- 3C-SiC, lead substitutional on carbon, charge state +3, 3 unpaired electrons, free-carrier scattering neglected: HSE06 (partly with r2SCAN force constants) + T-matrix and Boltzmann transport (remark: the same calculation in r2SCAN missed its lab check on dopants that give free carriers; the defect's scattering is probably a little low; leaves out scattering by the defect's spin or reorientation; rough, as it's largely extrapolated to long waves; from a small supercell, whose images affect the defect strongly) lattice thermal conductivity κL (300 K, 1e21 defects/cm³) 34.7 W/(m K)
- ZnInGaO4 [No. 160], manganese substitutional on zinc, ordered cell, q = +3, 2 unpaired spins, no phonon-electron scattering, isotropic average: PBEsol (partly with r2SCAN force constants) + T-matrix and Boltzmann transport (remark: the same calculation in r2SCAN missed its lab check on dopants that give free carriers; the defect's scattering is probably a little low; leaves out scattering by the defect's spin or reorientation; the real, disordered material conducts heat much less well) lattice contribution to the thermal conductivity at 300 K with 1 × 10¹⁷ defects per cm³ 22.7 W/(m K), phonon heat conductivity for 1 × 10¹⁸ defects per cubic centimetre at 300 K 22.6 W/(m K), lattice heat conductivity for 1 × 10¹⁹ defects per cubic centimeter at 300 K 21.3 W/(m K), lattice thermal conductivity (LTC) with 1 × 10^20 defects/cm^3 at T = 300 K 15.9 W/(m K), lattice thermal conductivity κL (300 K, 1e21 defects/cm³) 8.74 W/(m K)